r2SCAN meta-GGA gives Ti substituting for Hf at the (110) twin boundary in monoclinic HfO2 (substituting for Hf 3.6 Å from the boundary plane, charge 0, one solute atom per 1.15 nm²) (remark: not checked against measurements) a segregation energy from a substitutional site in bulk HfO2 (negative if bound) of -0.05 eV.